{"formula": "sublimation 1/2 In2(C5H10N)2(Me)4(s) → InC7H16N(g) (C5H10N has SMILES [NH-]C1CCCC1)", "case": "molecular crystal, space group P21, hypothetical packing copied from the Al analogue", "xc": "rev-vdW-DF2", "remark": "this method missed its lab check on differences between like compounds; probably too high, as the crystal has no thermal expansion or disorder; the real compound may be bridged, and far less volatile", "sublimation entropy at 298 K and 1 bar [J/(mol K)]": 255}
{"formula": "solid Mg(C6H8B)2 (C6H8B has SMILES CB1C=C[CH-]C=C1)", "case": "molecular crystal in the P21/c structure, primitive cell of 2 formula units", "xc": "rev-vdW-DF2", "remark": "this method missed its lab check on differences between like compounds; probably too high, as the crystal has no thermal expansion or disorder; a very soft mode may overstate the entropy and pressure", "sublimation entropy at 298 K and 1 bar [J/(mol K)]": 216}